First-principles data

| Crystal | System | Functional | Remark | Result |
|---|---|---|---|---|
| surface reaction CCCH(O)O_ads → CCCHO_ads + O_ads on single-crystal Ir(100) | - | rev-vdW-DF2 | not checked against measurements | reaction energy relative to isolated adsorbed species, without coadsorbate interactions -0.79 eV |
| non-crystalline Ta₃N₅ | reaction Ta-N + HBr → Ta-Br + H-N of one molecule with one Ta-N bond, mean value for 3 representative bonds | PBE0-D3(BJ) on r²SCAN+rVV10 geometries | the same calculation in r2SCAN+rVV10 missed its lab check on reaction energies; a learned potential made the glass; the search is unsure in glasses with a metal; many such bonds gave no path; at some sites the attacked bond doesn't fully break; the energy may include a settling of the glass; at some sites the energy may include a settling of the glass | product-state energy with the free molecule plus empty glass as the zero of energy (negative = more stable) 1.65 eV |
| CH₃CH₂OH(a) → CH₃CHOH(a) + H(a) on Ru(0001) precovered with 2.9 trimethylenemethane/nm² | 1.02 nm² cell, tmm: trimethylenemethane | r²SCAN+rVV10//rev-vdW-DF2 | not checked against measurements | reaction energy relative to isolated adsorbed species, without coadsorbate interactions 0.23 eV |
| surface reaction CH₂C(O)CHC(CH)O_ads → CH₂C(O)CHC(C)O_ads + H_ads on single-crystal Rh(100) | - | rev-vdW-DF2 | not checked against measurements | reaction energy relative to isolated adsorbed species, without coadsorbate interactions -0.04 eV |
| amorphous SiO2 of ordinary density, built by bond switching | reaction Si-O + HCl → Si-Cl + H-O of one molecule with one Si-O bond, at one 1.63 Å bond picked for a low product, with the attacked Si bonded to 4 O, and the leaving O to 2 Si at an angle of 130° to the bond | r²SCAN+rVV10 | this method missed its lab check on reaction energies; the glass is a bond-switching model | product-state energy with the free molecule plus empty glass as the zero of energy (negative = more stable) -0.23 eV |
| reaction AlH2(iPr-amd)* → AlH(iPr-amd)* + H* on Al/Cu-terminated θ-CuAl2(101) | iPr-amd: N,N'-diisopropylacetamidinate | optB88-vdW//rev-vdW-DF2 | this method puts whole depositions too far uphill | reaction energy relative to isolated adsorbed species, without coadsorbate interactions -0.33 eV |
| otherwise unpassivated AlSb(110) surface | reaction C2H5* + H* → C2H6(g) (recombinative desorption) at two bonded surface atoms (Al-C2H5 and Sb-H), lateral cell area of 1.61 nm² | r²SCAN+rVV10 | not checked against measurements | reaction energy with products at infinite separation -0.12 eV; reaction energy to the adsorbed products, before desorption -0.38 eV; energy needed to release the adsorbed product into the gas phase 0.26 eV |
| reaction Al(C2H5)(hfac)* → Al(hfac)* + C2H5* on Al/Cu-terminated η2-CuAl(001) (axes b < c < a) | hfac: hexafluoroacetylacetonate | rev-vdW-DF2 | this method puts whole depositions too far uphill | reaction energy relative to isolated adsorbed species, without coadsorbate interactions 0.56 eV |
| non-crystalline InGaZnO₄ | reaction Zn-O + NH3 → Zn-NH2 + H-O of one molecule with one Zn-O bond, at one 1.97 Å bond picked for a low transition state, with the attacked Zn bonded to 5 O, and the leaving O to 2 Zn, 1 Ga and 1 In at angles of 91°, 104° and 148° to the bond | PBE0-D3(BJ) on r²SCAN+rVV10 geometries | the same calculation in r2SCAN+rVV10 missed its lab check on reaction energies; a learned potential made the glass; other bonds change too; the search is unsure in glasses with a metal; the attacked bond doesn't fully break; includes a lasting rearrangement of the glass | product-state energy with the free molecule plus empty glass as the zero of energy (negative = more stable) -0.27 eV |
| Si₀.₅Ge₀.₅(100)-2×1 capped with one Cl per dimer atom | etch step (*Ge)GeCl3 + *Ge-Cl → *Ge + *Ge + GeCl4(g) (GeCl4 leaving, with a neighbour's Cl; once the site has reacted with 2 Cl2), initial bond lengths of one Ge at the site: Ge–Cl 2.17, 2.17 and 2.18 Å, Ge–Ge 2.57 Å, 1.22 nm² surface cell | RPBE//r²SCAN+rVV10 | r2SCAN+rVV10 missed its lab check on desorption; includes the strain of a crowded layer; one random arrangement of the alloy | ΔE_rxn (to separated products) -2.66 eV; energy of the desorbed gaseous product relative to its adsorbed state -0.16 eV |
| chlorine loss from adsorbed SiClI₂ (SiClI₂* → SiI₂* + Cl*) on the Ni/Si-terminated NiSi(010) slab with bulk axes b < a < c | - | RPBE//rev-vdW-DF2 | not checked against measurements | reaction energy relative to isolated adsorbed species, without coadsorbate interactions -0.74 eV |
| dissociation of adsorbed C₂H₅ into C₂H₄* and H* on Al-terminated ZrAl₃(110) (D0₂₃ structure) | - | RPBE//rev-vdW-DF2 | not checked against measurements | reaction energy relative to isolated adsorbed species, without coadsorbate interactions 0.23 eV |